DFT results

| Crystal | Symmetry | Case | Functional | Remark | Result | experiment |
|---|---|---|---|---|---|---|
| cubic NaBaSrO6At | F-43m | - | MN15-L | - | calculated minimum direct band gap 2.021 eV | - |
| monoclinic ordered In0.4Ga0.6P | Cm | uniaxially strained by +2.4% along [010], zero transverse strain | DFT-HSE06 | - | calculated minimum direct band gap 1.839 eV; strain energy per atom 5.497 meV atom⁻¹; uniaxial stress (+ tensile, − compressive) 3.371 GPa | In0.4Ga0.6P (alloy, F-43m): band gap 1.85 eV (approximate, 30-35 nm film made by In ion implantation into GaP(111) and annealing) |
| trigonal Mg2HgBeTe4 | P3m1 | - | M08-SO | - | calculated minimum direct band gap 3.103 eV; median energy of optical excitations 7.104 eV | - |
| C18H8N4O2 | P21/c | - | HSE06+D3(BJ) | doubtful: the cell isn't fully relaxed | calculated minimum direct band gap 2.781 eV | - |
| monoclinic YLuCl2Br4 | C2 | (001)-plane biaxial strain: +0.75% | r2SCAN+D3(BJ) | - | calculated minimum direct band gap 4.454 eV | - |
| monoclinic ordered Cd0.25Hg0.25Zn0.5S | Pm | - | evGW@r2SCAN | - | calculated minimum direct band gap 2.303 eV | - |
| C10H10Cl4N2Pt | C2/m | at 2 GPa | HISS | - | calculated minimum direct band gap 2.638 eV | - |
| LiNbO3-type LiTaO3 | - | - | M11 | - | calculated minimum direct band gap 11.00 eV | smallest direct gap 4.9 eV (298 K) |
| CBr2Se4 | Pna21 | +0.75% uniaxial strain along [010] | rVV10 | doubtful: it relaxed to a cell whose proportions differ from the given one's by over 8% | calculated minimum direct band gap 1.161 eV | - |
| monoclinic CCl3F3Ge | C2/m | - | GW (G0W0 from r2SCAN) | - | calculated minimum direct band gap 8.750 eV | - |
| triclinic C9F5N | P-1 | - | RS-DDH | doubtful: the k-mesh, or the interpolation on it, may be too coarse | calculated minimum direct band gap 5.722 eV | - |
| monoclinic C20H8Se2 | P21/c | - | r2SCAN+D3(BJ)-ATM | - | calculated minimum direct band gap 1.974 eV | - |